DFT results

According to rev-vdW-DF2//r2SCAN+rVV10, the reaction [C5H7O2]* + Ru(chd)(CO)3 → [C5H7O2]Ru(chd)(CO)2* + CO (Ru(chd)(CO)3 = tricarbonyl(1,3-cyclohexadiene)ruthenium) at a full inhibitor layer of acetylacetone (enol) (bound by Hacac → C5H7O2* + ½ H2; 2.5 per nm²), less one molecule per cell, on bare Ru(0001) (1.57 nm² cell) (remark: not checked against measurements) has a reaction energy to the adsorbed products, relative to the separated reactants of -1.00 eV and a reaction energy to the fully separated products, referenced to the separated reactants of 0.81 eV. According to r2SCAN, an In atom (bonded to 5 O; to 6 O without the defect; 2.20 Å from the defect) at an O vacancy (charge +2; the missing O was bonded to 3 In; nearest metals In at 2.1 Å, In at 2.2 Å, In at 2.6 Å, In at 2.7 Å and Zn at 3.6 Å) in amorphous indium gallium zinc oxide with an atomic ratio of In:Ga:Zn = 3:1:2 (remark: not checked against measurements; a learned potential made the glass; without the cell's charged background, about 0.2 eV higher per unit of positive charge; with the core hole its sign may differ) has an initial-state In 1s binding energy relative to the average for indium in the defect-free film of 0.55 eV and an In 1s binding energy shift in the initial-state approximation, relative to the same atom without the defect of 0.30 eV. According to HSE06 ΔSCF on r2SCAN+rVV10 geometries, an In atom (in C5H14InO; bonded to 2 C and O, and to O of the surface) of reacted InMe2(OiPr) (turned into C5H14InO (with H from the slab, on O)) on hydroxylated α-cristobalite SiO2(101) (single silanols, 4.9 OH/nm²) (surface coverage 0.61 nm⁻²) (remark: not checked against measurements; other products may be lower) has a core-level In 3d5/2 binding-energy shift (relative to In bonded to O and 2 C in gaseous InMe2(OiPr)) of -0.27 eV. At the rev-vdW-DF2 level, H loss from adsorbed CH3NH to give CH2NH* and H* on β-Mo2N(001) with Mo/N termination shows a transition-state C–H bond length for the bond being broken of 1.51 Å, an abs(ν_imag) at the TS, rigid slab of 914 cm-1, a q_Bader(ads) at the TS of -0.75 e and an E_ZPE(TS) − E_ZPE(IS) of -0.17 eV. According to PBEsol ΔSCF on r2SCAN+rVV10 geometries, a surface Si atom (bonded to 3 Si, and to Ti of the adsorbate; 0.3 Å below the adsorbate-free surface's top heavy atom; one of 2 alike) beside reacted TiI4 (split into I3Ti (on Si) and I (on Si)) on bare Si(100), with buckled dimers (p(2×2)) (coverage 0.85 per nm²) (remark: its lab check passed, but had no case like this; other products may be lower) has a Si 2p3/2 BE (vs. E_vac of the adsorbate-free surface, one-point calibration to experiment) of 104.07 eV and a Si 2p3/2 CLS relative to the substrate component of -0.27 eV. At the r2SCAN level, cleavage through a sheet of B on Al sites in the (10-10) plane of AlN (P63mc) (wurtzite structure, 1.62 B per nm² or 1 per 4 primitive cells of the plane, neutral cell, cut between atomic planes 1.79 Å apart, with Al and N outermost on both sides) (remark: not checked against measurements) shows a change in work of separation per B solute atom vs. the undoped crystal, without surface relaxation of -0.39 eV, a peak tensile stress in unrelaxed cleavage of 44.5 GPa and a change in peak cohesive stress (σ_max − σ_max,pure)/σ_max,pure of 0.0 %. According to transition-state theory on ωB97M-V//r2SCAN+rVV10, HfCl4 adsorbed on a full inhibitor layer of ethanol (bound by EtOH + OH* → C2H5O* + H2O; 5.9 per nm²), less one molecule per cell, on amorphous HfO2 with 6.7 OH per nm² (1.19 nm² cell, gas at 10 Pa) (remark: not checked against measurements; it binds more strongly between the inhibitors; one patch of a glass that a learned potential made; rates may be too high at low temperature; with estimated vibrations) has a log₁₀ of the equilibrium fractional surface coverage of the undissociated molecule at 250 °C, reactions excluded of -7.0. According to HSE06, a Hf substitutional in cubic carbon (No. 227) (total magnetic moment 1 μB for q = +1 and 0 μB for q = 0) has a (0/+1) donor level above the valence band of 0.51 eV and a (0/+1) donor level below the conduction band of 4.79 eV. According to scalar-relativistic r2SCAN, a two-atom system of uncharged H and Ne in free space (spin treatment: unrestricted, state: lowest found) has a net number of unpaired electrons at 0.6 Å of 1, a net number of unpaired electrons at 0.7 Å of 1, a net number of unpaired electrons at 0.8 Å of 1, a net number of unpaired electrons at 0.9 Å of 1, a net number of unpaired electrons at 1 Å of 1 and a net number of unpaired electrons at 1.1 Å of 1. According to r2SCAN, the 12 Zn atoms in amorphous indium gallium zinc oxide with an atomic ratio of In:Ga:Zn = 1:4:1 (melt-quench model no. 1, without defects) (remark: not checked against measurements; a learned potential made the glass) has a width (standard deviation) of the distribution of initial-state 1s shifts over zinc atoms of 0.32 eV, a minimum initial-state ΔBE(Zn 1s) referenced to the average BE of -0.45 eV and a maximum initial-state Zn 1s CLS (site BE minus the atoms' mean BE) of 0.63 eV. According to transition-state theory on HSE06-D3(BJ)//r2SCAN+rVV10, the reaction Cl* + H* → HCl(g) (recombinative desorption) at neighbouring atoms of two dimers in one row (Si-Cl and Si-H) on Si(001)-2×1 surface with a single subsurface Sb atom beneath the reactive site, otherwise clean (in-plane supercell area 2.36 nm²) (remark: r2SCAN+rVV10 missed its lab check on barriers; its electronic state is in doubt; the products lie above the transition state; the saddle may be that of another motion) has a log₁₀ of the first-order rate constant for barrier crossing at 400 °C, in s⁻¹ of -4.7, a log₁₀ of the first-order rate constant for barrier crossing at 600 °C, in s⁻¹ of -0.5, a log₁₀ of the first-order rate constant for barrier crossing at 800 °C, in s⁻¹ of 2.1 and a log₁₀ of the first-order rate constant for barrier crossing at 1000 °C, in s⁻¹ of 4.0. At the rev-vdW-DF2 level, BHCl2 adsorbed on the Rh (211) facet (remark: this method missed its lab check; some starts fell apart, so it may be short-lived) shows a binding energy to the surface (negative if bound) of -2.07 eV and an E_f [HCl(g)/BH3(g)/H2(g) reference] of -3.85 eV. At the LDA level, tetragonal P42/nmc HfO2 with Ti substituting 6.25% of the cations (εxx = εyy = -1% referred to the polar phase's (001) plane, this phase's own lowest-energy orientation, one SQS realization, Hf30Ti2O64) (remark: the same calculation in r2SCAN+rVV10 missed its lab check; the tetragonal cell is distorted, and is tetragonal only on average) shows a one third of the trace of the static dielectric tensor at fixed strain of 26.4, an out-of-plane static permittivity at fixed strain, fourfold axis in plane of 30.3, an ε_min^S (static, smallest principal value) of 19.9, an intermediate principal static dielectric constant (strain-clamped) of 27.2 and a maximum principal value of the clamped static dielectric tensor (constant strain) of 32.0. According to RPBE//r2SCAN+rVV10, the reaction Mo(NtBu)2(NMe2)2 → C12H29MoN4* + H* (by C-H scission; Mo(NtBu)2(NMe2)2 = bis(tert-butylimido)bis(dimethylamido)molybdenum) on bare W(110) slab (in-plane cell area 1.48 nm²) (remark: r2SCAN+rVV10 missed its lab check on barriers) has a surface reaction barrier starting from the adsorbed state of 0.44 eV and a transition-state energy referenced to the reactants at infinite separation of -0.10 eV. At the rev-vdW-DF2 level, OH* dissociation to H* and O* on the Mo(110) surface (remark: not checked against measurements) shows a ΔE of reaction with adsorbates at infinite separation of -1.12 eV. At the harmonic transition-state theory on optB88-vdW//rev-vdW-DF2 level, the surface reaction IrCl3(ads) + Zn(ads) → IrCl2(ads) + ZnCl(ads) on Ir(111) (remark: the same calculation in rev-vdW-DF2 missed its lab check on barriers; the saddle is only one stage's, and another may be higher; DFT didn't follow the whole path) shows a log10 of the forward rate coefficient in s⁻¹ per surface site at 200 °C, for unit coverages of the reactants of 12.1, a log10 of the forward rate coefficient in s⁻¹ per surface site at 300 °C, for unit coverages of the reactants of 12.2 and a log10 of the forward rate coefficient in s⁻¹ per surface site at 400 °C, for unit coverages of the reactants of 12.2. At the binary-encounter-Bethe (BEB) theory on Hartree-Fock orbitals with an ωB97M-V threshold level, gaseous InMe3 (name: trimethylindium (TMIn)) (remark: not checked against measurements) shows an electron-impact ionisation rate coefficient for Maxwellian electrons at kT = 2 eV of 4.8e-16 m³/s, an electron-impact ionisation rate coefficient for Maxwellian electrons at kT = 3 eV of 3.4e-15 m³/s, an electron-impact ionisation rate coefficient for Maxwellian electrons at kT = 5 eV of 2e-14 m³/s and an electron-impact ionisation rate coefficient for Maxwellian electrons at kT = 10 eV of 9.8e-14 m³/s. According to r2SCAN+rVV10 with PBEsol's Born charges and ε∞, RP-structured Sr4Ti3O10 ((001) film at +3% biaxial strain, space group Aea2, the ideal Ruddlesden-Popper cell's axes a ≤ b, single domain at 0 K and fixed strain) (remark: this method missed its lab check; the Ruddlesden-Popper cell can't hold tilts that may lower it; the cell is polar, so this may be a frozen ferroelectric's response) has an average static dielectric constant of 44.1, a static out-of-plane permittivity of 26.0, a static dielectric constant ε0 in the a direction of 53.2, an εb(0) of 53.2 and a c-axis static κ of 26.0. According to HSE06 on r2SCAN geometries, a Zn atom (bonded to 3 O at 1.84 to 1.97 Å) in a-InGaZnO4 (cooling rate 270 K/ps) (melt-quench model no. 3, without defects) (remark: such values missed their lab check; a learned potential made the glass) has a nuclear quadrupole coupling constant C_Q of ⁶⁷Zn of 48.1 MHz. According to RPBE//rev-vdW-DF2, the elementary step CH3C* → CH2C* + H* on the Si-terminated (011) surface of MnP-type RhSi (axes b < a < c) (remark: not checked against measurements) has a ΔE of reaction with adsorbates at infinite separation of -0.08 eV. At the PBE0-D3(BJ) on r2SCAN+rVV10 geometries level, the reaction Si-O + HBr → Si-Br + H-O of one molecule with one Si-O bond in Si2N2O in the amorphous state (site selected as typical, Si–O distance 1.6 Å, first shell of 3 O and 1 N for the attacked Si and 2 Si for the leaving O, Si–O–Si = 145°) (remark: a learned potential made the glass) shows a calculated supercell bandgap at the Γ point prior to insertion of the molecule of 4.96 eV and a calculated Γ–Γ gap of the periodic cell at the reactant-complex geometry of 4.91 eV. According to LAK + defect scattering theory, a substitutional Ar impurity at the Al site in cubic nickel monoaluminide (No. 221) (remark: not checked against measurements) has a Δρ0/c in the dilute limit of 11.9 μΩ cm per at.%. At the HSE06 on r2SCAN geometries level, β-Ga2O3 (space group C2/m) doped with 3.2×10²¹ cm⁻³ F (5.56% substitution on the O sublattice) (neutral dopant in a periodic supercell, site coordinated by 3 Ga (1 tetrahedral), undoped r2SCAN lattice parameters, Cs site symmetry, without SOC) (remark: not checked against measurements; another form is close in energy, and other methods may prefer it) shows a root-mean-square matrix element for electron scattering by dopants, multiplied by the cell volume, at wavevector transfer 0.87 Å⁻¹ and 1.74 eV from the band edge of 51 eV Å³. According to ωB97M-V//r2SCAN+rVV10, the reaction O-H* + GaCl3 → O-GaCl2* + HCl on a-Al2O3 slab with 7.2 surface OH per nm² (in-plane cell area 1.11 nm²) (remark: not checked against measurements; one patch of a glass that a learned potential made; other bonds change too; the slab has a lower form) has a reaction energy to the adsorbed products, relative to the separated reactants of -1.11 eV, a reaction energy to the fully separated products, referenced to the separated reactants of -0.77 eV and an energy of desorption of the volatile product of 0.34 eV. According to r2SCAN + defect scattering theory, a Hf interstitial in orthorhombic HfAl (No. 63) (displacing one Al atom from its lattice site) (remark: not checked against measurements; less reliable, as a host atom has left its site; may depend on the cell's size) has a direction-averaged residual resistivity per atomic percent in the dilute limit of 51.8 μΩ cm per at.%, a dρ_0,a/dc (c → 0) of 22.3 μΩ cm per at.%, a b-axis residual resistivity per atomic percent in the dilute limit of 70.7 μΩ cm per at.% and a dilute-limit defect resistivity per at.% for current along c of 62.4 μΩ cm per at.%. At the r2SCAN+rVV10 on r2SCAN geometries level, an extra In atom in amorphous sp²-bonded BN (Fermi level at mid-gap) (remark: not checked against measurements; the glass is a bond-switching model) shows an energetically favored charge state of 1 e. According to r2SCAN, a Ga atom (bonded to 5 O; 3.39 Å from the defect) at interstitial H (charge -1; as H on metal; nearest metals Ga at 1.7 Å, Ga at 2.2 Å, In at 2.3 Å, In at 2.9 Å and Ga at 3.1 Å) in indium gallium oxide (amorphous, 1 In per 1 Ga) (remark: such values missed their lab check; a learned potential made the glass; usually not the lowest form at this charge; includes a lasting rearrangement of the glass) has a C_Q(⁷¹Ga) of -9.3 MHz and a quadrupolar asymmetry of 0.72. At the rev-vdW-DF2 level, atomic Cl adsorbed on Ni/Si-terminated NiSi(111) precovered with 6.9 Cl per nm² (slab cell with a surface area of 1.16 nm²) (remark: the layer rearranges into a higher form than its reference, and a lower one may exist) shows a Bader net charge Q_ads of -0.70 e, a ΔWF on adsorption of 0.00 eV and a highest harmonic vibrational frequency of the adsorbate of 335 cm-1. According to r2SCAN+rVV10, wurtzite GaN with Lu on 8.33% of the cation sites ((0001) film at +3% biaxial strain, one quasi-random Ga44Lu4N48 cell) has a crystal density of 6.312 g cm⁻³, an effective frequency of polar phonons polarized perpendicular to c of 499 cm-1 and an effective polar phonon frequency along c of 476 cm-1. At the PBE0-D3(BJ)/SMD//B3LYP-D4 with 12 explicit outer waters level, the ligand substitution [La(H2O)9]³⁺ + C3H2O4²⁻ → [La(C3H2O4)(H2O)8]⁺ + H2O in water (ligand, in any protonation state: malonate) (remark: the same calculation in ωB97M-V/SMD missed its lab check; the method's mean absolute error on like measurements is 2.2 log units) shows a log K for binding at 25 °C of 7.3. At the r2SCAN level, a Si dangling bond backed by two Si and one Ge near the interface of the HfO2/SiO2 stack on Si0.75Ge0.25(001) strained to Si (0.4 Å into the Si0.75Ge0.25 from interface 1, the upper (001) face of Si0.75Ge0.25 against SiO2, total charge 0, reaction: Si• + H2O → Si-OH + H) (remark: one path at one site in one model; the released atom ends up bonded, not free; an end point may not be fully relaxed; not checked against measurements) shows a transition-state energy relative to the isolated neutral dangling bond and gas-phase H2O of 0.71 eV. At the scalar-relativistic PBE0 level, an isolated pair of neutral Sn and Os atoms (lowest electronic state found, relative to the separate atoms) (remark: not checked against measurements; lacks spin-orbit coupling, which matters here) shows an interaction energy at a separation of 1.1 Å of 188.3 eV, an interaction energy at a separation of 1.2 Å of 121.7 eV, an interaction energy at a separation of 1.3 Å of 78.83 eV, an interaction energy at a separation of 1.4 Å of 51.11 eV, an interaction energy at a separation of 1.5 Å of 33.20 eV and an interaction energy at a separation of 1.6 Å of 20.67 eV.